DFT results

bare C54-TiSi2(001), Br atom (bonded to Ti, and to Ti of the surface; Br-Ti 2.87 Å, Br-surface Ti 2.71 Å; one of 2 alike) of intact adsorbed TiBr4, coverage 0.64 per nm² / RPBE ΔSCF on r2SCAN+rVV10 geometries (remark: its lab check passed, but had no case like this; the thin slab distorts; the surface is metastable, as it has a lower form; partly dissociated, with a bond stretched by over 18%) / core-level Br 3d5/2 binding energy (from the Fermi level, calibrated to one measured line): 69.01 eV